When AsFeP (Pmn2_1) is calculated with DFT-r2SCAN, the zz component of the Fe electric-field-gradient tensor in its principal axis system is 10.3 ×10²¹ V/m², the η_Q(Fe) is 0.98, the zz component of the As electric-field-gradient tensor in its principal axis system is -18.0 ×10²¹ V/m², the η_Q(As) is 0.84, the As quadrupolar coupling constant C_Q (absolute value) is 136 MHz and the highest zero-field quadrupole resonance frequency of the As nuclei is 75.4 MHz.

When La2Pd3PtZn4 (P-4m2) is calculated with DFT-r2SCAN, the zz component of the La electric-field-gradient tensor in its principal axis system is -1.55 ×10²¹ V/m², the η_Q(La) is 0.46, the La quadrupolar coupling constant C_Q (absolute value) is 7.74 MHz and the highest zero-field quadrupole resonance frequency of the La nuclei is 1.62 MHz.

We ran DFT-r2SCAN on Si4Sr3Zn2 (C2/m) and found that its zz component of the Zn electric-field-gradient tensor in its principal axis system is 8.32 ×10²¹ V/m², its η_Q(Zn) is 0.21, its Zn quadrupolar coupling constant C_Q (absolute value) is 24.5 MHz and its highest zero-field quadrupole resonance frequency of the Zn nuclei is 7.30 MHz.

When MnRh4Zn2Sn (P4/mmm) is calculated with DFT-r2SCAN, the zz component of the Sn electric-field-gradient tensor in its principal axis system is 0.98 ×10²¹ V/m² and the η_Q(Sn) is 0.66.

We ran DFT-r2SCAN on Fe5Ni4 (I4/mmm) and found that its zz component of the Ni electric-field-gradient tensor in its principal axis system is 0.65 ×10²¹ V/m², its η_Q(Ni) is 0.17, its Ni quadrupolar coupling constant C_Q (absolute value) is 2.55 MHz and its highest zero-field quadrupole resonance frequency of the Ni nuclei is 1.28 MHz.

We ran DFT-r2SCAN on AgNiS3Sb (P2_12_12_1) and found that its zz component of the Sb electric-field-gradient tensor in its principal axis system is -26.7 ×10²¹ V/m², its η_Q(Sb) is 0.45, its Sb quadrupolar coupling constant C_Q (absolute value) is 350 MHz and its highest zero-field quadrupole resonance frequency of the Sb nuclei is 101 MHz.

When GaMgPd4Sc2 (R-3m) is calculated with DFT-r2SCAN, the zz component of the Sc electric-field-gradient tensor in its principal axis system is 0.12 ×10²¹ V/m², the η_Q(Sc) is 0.00, the Sc quadrupolar coupling constant C_Q (absolute value) is 0.634 MHz, the highest zero-field quadrupole resonance frequency of the Sc nuclei is 0.136 MHz, the zz component of the Mg electric-field-gradient tensor in its principal axis system is 0.06 ×10²¹ V/m² and the η_Q(Mg) is 0.00.

We ran DFT-r2SCAN on F4LuRb (Cmcm) and found that its zz component of the Rb electric-field-gradient tensor in its principal axis system is 4.27 ×10²¹ V/m², its η_Q(Rb) is 0.57, its Rb quadrupolar coupling constant C_Q (absolute value) is 13.8 MHz, its highest zero-field quadrupole resonance frequency of the Rb nuclei is 7.25 MHz, its zz component of the Lu electric-field-gradient tensor in its principal axis system is -19.1 ×10²¹ V/m² and its η_Q(Lu) is 0.09.

When Ba6Cl2SSe3 (C2/m) is calculated with r²SCAN+rVV10, the zz component of the S electric-field-gradient tensor in its principal axis system is -0.97 ×10²¹ V/m², the η_Q(S) is 0.01, the S quadrupolar coupling constant C_Q (absolute value) is 1.63 MHz, the highest zero-field quadrupole resonance frequency of the S nuclei is 0.814 MHz, the zz component of the Cl electric-field-gradient tensor in its principal axis system is -0.73 ×10²¹ V/m² and the η_Q(Cl) is 0.06.

When Co4Fe3V2 (C2/m) is calculated with DFT-r2SCAN, the zz component of the V electric-field-gradient tensor in its principal axis system is 1.18 ×10²¹ V/m², the η_Q(V) is 0.21, the V quadrupolar coupling constant C_Q (absolute value) is 1.48 MHz and the highest zero-field quadrupole resonance frequency of the V nuclei is 0.316 MHz.

We ran DFT-r2SCAN on Na2CrIr2S6 (C2/m) and found that its zz component of the Na electric-field-gradient tensor in its principal axis system is -0.25 ×10²¹ V/m², its η_Q(Na) is 0.53, its Na quadrupolar coupling constant C_Q (absolute value) is 0.637 MHz, its highest zero-field quadrupole resonance frequency of the Na nuclei is 0.333 MHz, its zz component of the Cr electric-field-gradient tensor in its principal axis system is 1.55 ×10²¹ V/m² and its η_Q(Cr) is 0.63.

When Co2Pt3Rh4 (C2/m) is calculated with DFT-r2SCAN, the zz component of the Co electric-field-gradient tensor in its principal axis system is 3.95 ×10²¹ V/m², the η_Q(Co) is 0.61, the Co quadrupolar coupling constant C_Q (absolute value) is 40.2 MHz and the highest zero-field quadrupole resonance frequency of the Co nuclei is 8.26 MHz.

When Ga6Mg2Rh (P-3m1) is calculated with DFT-r2SCAN, the zz component of the Ga electric-field-gradient tensor in its principal axis system is -4.90 ×10²¹ V/m², the η_Q(Ga) is 0.57, the Ga quadrupolar coupling constant C_Q (absolute value) is 20.3 MHz and the highest zero-field quadrupole resonance frequency of the Ga nuclei is 10.7 MHz.

We ran DFT-r2SCAN on YTiSi3 (P63/mmc) and found that its zz component of the Si electric-field-gradient tensor in its principal axis system is -1.00 ×10²¹ V/m² and its η_Q(Si) is 0.59.

We ran DFT-r2SCAN on AgPH2S4 (P1) and found that its zz component of the Ag electric-field-gradient tensor in its principal axis system is -4.14 ×10²¹ V/m², its η_Q(Ag) is 0.67, its zz component of the P electric-field-gradient tensor in its principal axis system is -5.08 ×10²¹ V/m² and its η_Q(P) is 0.66.

When Ca2N4NpSc (P2/m) is calculated with DFT-r2SCAN, the zz component of the Sc electric-field-gradient tensor in its principal axis system is -4.51 ×10²¹ V/m², the η_Q(Sc) is 0.33, the Sc quadrupolar coupling constant C_Q (absolute value) is 24.0 MHz and the highest zero-field quadrupole resonance frequency of the Sc nuclei is 5.09 MHz.

We ran r²SCAN+rVV10 on Br3GeNa (R3c) and found that its zz component of the Na electric-field-gradient tensor in its principal axis system is -0.05 ×10²¹ V/m², its η_Q(Na) is 0.00, its Na quadrupolar coupling constant C_Q (absolute value) is 0.127 MHz, its highest zero-field quadrupole resonance frequency of the Na nuclei is 0.063 MHz, its zz component of the Ge electric-field-gradient tensor in its principal axis system is -2.23 ×10²¹ V/m² and its η_Q(Ge) is 0.00.

We ran DFT-r2SCAN on Ba3Sr3Ag2Au (P-62m) and found that its zz component of the Ba electric-field-gradient tensor in its principal axis system is 3.84 ×10²¹ V/m², its η_Q(Ba) is 0.19, its Ba quadrupolar coupling constant C_Q (absolute value) is 21.9 MHz, its highest zero-field quadrupole resonance frequency of the Ba nuclei is 11.0 MHz, its zz component of the Sr electric-field-gradient tensor in its principal axis system is 1.96 ×10²¹ V/m² and its η_Q(Sr) is 0.67.

We ran r²SCAN+rVV10 on Ag2S3 (Fdd2) and found that its zz component of the Ag electric-field-gradient tensor in its principal axis system is 12.2 ×10²¹ V/m² and its η_Q(Ag) is 0.40.

When Cu2Mn3NiO24P6 (P1) is calculated with r²SCAN+U, the zz component of the Ni electric-field-gradient tensor in its principal axis system is -1.47 ×10²¹ V/m², the η_Q(Ni) is 0.86, the Ni quadrupolar coupling constant C_Q (absolute value) is 5.77 MHz and the highest zero-field quadrupole resonance frequency of the Ni nuclei is 3.22 MHz.

When BaGa2InRu (P4/mmm) is calculated with DFT-r2SCAN, the zz component of the Ga electric-field-gradient tensor in its principal axis system is -20.1 ×10²¹ V/m², the η_Q(Ga) is 0.07, the Ga quadrupolar coupling constant C_Q (absolute value) is 83.2 MHz and the highest zero-field quadrupole resonance frequency of the Ga nuclei is 41.6 MHz.

When technetium tetrachloride (TcCl4) (Pbca) is calculated with r²SCAN+rVV10, the zz component of the Tc electric-field-gradient tensor in its principal axis system is 3.52 ×10²¹ V/m², the η_Q(Tc) is 0.18, the Tc quadrupolar coupling constant C_Q (absolute value) is 11.0 MHz and the highest zero-field quadrupole resonance frequency of the Tc nuclei is 1.82 MHz.

When CdCl6GeRb2 (Fm-3m) is calculated with r²SCAN+rVV10, the zz component of the Rb electric-field-gradient tensor in its principal axis system is 0.00 ×10²¹ V/m², the zz component of the Cd electric-field-gradient tensor in its principal axis system is 0.00 ×10²¹ V/m², the zz component of the Ge electric-field-gradient tensor in its principal axis system is 0.00 ×10²¹ V/m², the zz component of the Cl electric-field-gradient tensor in its principal axis system is 12.1 ×10²¹ V/m², the η_Q(Cl) is 0.00 and the Cl quadrupolar coupling constant C_Q (absolute value) is 23.9 MHz.

We ran DFT-r2SCAN on H6Rb4Zn (Cm) and found that its zz component of the Zn electric-field-gradient tensor in its principal axis system is -1.95 ×10²¹ V/m², its η_Q(Zn) is 0.32, its Zn quadrupolar coupling constant C_Q (absolute value) is 5.76 MHz and its highest zero-field quadrupole resonance frequency of the Zn nuclei is 1.69 MHz.

When YZrNbN3 (P21/m) is calculated with DFT-r2SCAN, the zz component of the Y electric-field-gradient tensor in its principal axis system is -1.51 ×10²¹ V/m², the η_Q(Y) is 0.01, the zz component of the Zr electric-field-gradient tensor in its principal axis system is 5.13 ×10²¹ V/m², the η_Q(Zr) is 0.61, the Zr quadrupolar coupling constant C_Q (absolute value) is 21.8 MHz and the highest zero-field quadrupole resonance frequency of the Zr nuclei is 6.15 MHz.

We ran DFT-r2SCAN on Al2SnTa5 (Fmmm) and found that its zz component of the Sn electric-field-gradient tensor in its principal axis system is 9.62 ×10²¹ V/m² and its η_Q(Sn) is 0.41.

We ran DFT-r2SCAN on AgO4SrV (P2_1/m) and found that its zz component of the V electric-field-gradient tensor in its principal axis system is -3.92 ×10²¹ V/m², its η_Q(V) is 0.52, its V quadrupolar coupling constant C_Q (absolute value) is 4.93 MHz and its highest zero-field quadrupole resonance frequency of the V nuclei is 1.03 MHz.

We ran DFT-r2SCAN on CoRu5Ta6 (C2/m) and found that its zz component of the Co electric-field-gradient tensor in its principal axis system is 5.42 ×10²¹ V/m², its η_Q(Co) is 0.13, its Co quadrupolar coupling constant C_Q (absolute value) is 55.0 MHz and its highest zero-field quadrupole resonance frequency of the Co nuclei is 11.8 MHz.

When FrKSe5 (Cm) is calculated with r²SCAN+rVV10, the zz component of the Fr electric-field-gradient tensor in its principal axis system is 13.6 ×10²¹ V/m², the η_Q(Fr) is 0.88, the zz component of the K electric-field-gradient tensor in its principal axis system is 1.26 ×10²¹ V/m², the η_Q(K) is 0.97, the K quadrupolar coupling constant C_Q (absolute value) is 1.84 MHz and the highest zero-field quadrupole resonance frequency of the K nuclei is 1.05 MHz.

We ran DFT-r2SCAN on As2Mg2NiRu (Ibam) and found that its zz component of the As electric-field-gradient tensor in its principal axis system is -8.74 ×10²¹ V/m², its η_Q(As) is 0.19, its As quadrupolar coupling constant C_Q (absolute value) is 65.7 MHz and its highest zero-field quadrupole resonance frequency of the As nuclei is 33.1 MHz.

When Hf6MoSb2 (P-62m) is calculated with DFT-r2SCAN, the zz component of the Mo electric-field-gradient tensor in its principal axis system is 5.03 ×10²¹ V/m², the η_Q(Mo) is 0.00, the Mo quadrupolar coupling constant C_Q (absolute value) is 2.68 MHz, the highest zero-field quadrupole resonance frequency of the Mo nuclei is 0.803 MHz, the zz component of the Sb electric-field-gradient tensor in its principal axis system is -1.43 ×10²¹ V/m² and the η_Q(Sb) is 0.00.

We ran DFT-r2SCAN on Sr2RhIrN2 (Pmmm) and found that its zz component of the Sr electric-field-gradient tensor in its principal axis system is -4.27 ×10²¹ V/m², its η_Q(Sr) is 0.17, its Sr quadrupolar coupling constant C_Q (absolute value) is 31.5 MHz, its highest zero-field quadrupole resonance frequency of the Sr nuclei is 5.24 MHz, its zz component of the Rh electric-field-gradient tensor in its principal axis system is -16.0 ×10²¹ V/m² and its η_Q(Rh) is 0.13.